Calculated properties

Compound & Space group & System & Theory & Remark & CBM effective mass [m_0] \\
\hline
Hf$_2$SnS$_6$ & C2/m & - & r²SCAN+rVV10 & - & 0.55 \\
CsIn$_4$Br$_5$ & I4/m & - & DFT (r2SCAN) & - & 0.60 \\
CsAgS & P6$_3$/mmc & - & DFT (PBEsol) & - & 0.10 \\
HfTiPtS$_6$ & P3m1 & - & DFT (LDA) & doubtful: the gap is so narrow that the bands may be inverted & 0.84 \\
Rb$_2$LiTcO$_4$ & I$\bar{4}$ & - & DFT (PBEsol) & - & 1.80 \\
In2Al3P5 & R3m & - & DFT (PBEsol) & - & 0.35 \\
CaLa$_2$SnO$_6$ & R3 & - & DFT (PBEsol) & - & 0.62 \\
NaLi$_2$Au$_3$C$_6$ & R32 & - & DFT (LDA) & - & 0.21 \\
GaAl$_2$B$_2$N$_5$ & R3m & - & mTASK & - & 0.38 \\
Ga$_2$TaNbO$_8$ & P2 & - & AM05 & doubtful & 1.15 \\
strontium orthoplumbate & Cmce & - & LAK & - & 0.54 \\
LuAlWO$_6$ & P312 & - & AK13 & - & 1.59 \\
Y3InS6 & R3 & - & DFT (LDA) & - & 0.81 \\
Cs$_4$GaBr$_5$ & I4 & - & DFT (r2SCAN) & doubtful & 0.86 \\
LiCuGa$_2$Se$_4$ & I$\bar{4}$2m & - & DFT (r2SCAN) & - & 0.15 \\
Ba$_2$GeI$_6$ & R$\bar{3}$m & - & optPBE-vdW & - & 0.48 \\
CdHgZn2S4 & Cm & - & HLE16 & - & 0.25 \\
Ba$_2$SiGeSe$_6$ & C2 & - & TM & - & 0.46 \\
ordered Ge$_{0.75}$Si$_{0.25}$ & P$\bar{4}$m2 & at 8 GPa & DFT (LDA) & doubtful: the gap is so narrow that the bands may be inverted & 0.38 \\
NaAcSbH & P-6m2 & - & DFT (PBEsol) & - & 0.25 \\
Pb$_4$ZnS$_3$Se$_2$ & R3m & - & DFT (r2SCAN) & - & 0.28 \\
NaSnI3 & Cmc21 & - & DFT (LDA) & - & 0.46 \\
Be3Zn2SeTe4 & R3m & - & hybrid DFT (HSE06) & - & 0.21 \\
K$_3$RbBeSb$_2$ & R3m & - & mTASK & - & 1.27 \\
Ag$_2$GaBS$_4$ & I$\bar{4}$ & - & DFT (PBEsol) & - & 0.19 \\
Rb$_2$GeF$_4$Br$_2$ & I4/mmm & - & DFT (r2SCAN) & - & 0.62 \\
MgPb$_4$S$_5$ & Immm & - & AK13 & - & 0.37 \\
LuAl$_2$N$_3$ & Imm2 & - & HSEsol & - & 0.46 \\
Sr$_2$AlBiO$_6$ & I4/m & - & SCAN & - & 0.37 \\
MgCdZn$_3$SSe$_4$ & Cm & - & DFT (LDA) & - & 0.11 \\
Be$_5$CdTe$_6$ & P31m & - & DFT (r2SCAN) & - & 0.73 \\
Ba$_2$O$_8$I$_3$Br & C2 & - & DFT (r2SCAN) & doubtful & 1.43 \\